Computed values

## an N vacancy with added O near the interface of Si3N4 on the polar faces of GaN, 1.2 Å into the amorphous Si3N4 from interface 1, the Ga face, (0001), of GaN against Si3N4
HSE06 hybrid DFT results
remark: one site in one model; not checked against measurements
defect passivation energy with a reservoir of O2 molecules and a mid-gap Fermi level in GaN (negative for an exothermic reaction): -5.99 eV
passivation reaction energy (negative if exothermic) from H2O, releasing H2 (Fermi level at mid-gap of GaN): -3.37 eV

## a Si dangling bond (backed by two Si and one O) with added O near the interface of HfSiO4 on Si(001), 0.6 Å into the Si from interface 2, the lower (001) face of Si against HfSiO4
HSE06 hybrid DFT results
remark: one site in one model; the site was built around H, so may be tight; a lower structure may be missing; the passivant also bonds to other atoms; includes a wider rearrangement of the stack; not checked against measurements
energy of passivation with O2 molecules as the source or sink of atoms (E_F midway between the Si VBM and CBM, negative if exothermic): -4.91 eV
passivation reaction energy (negative if exothermic) from H2O, releasing H2, Fermi level at mid-gap of Si: -2.30 eV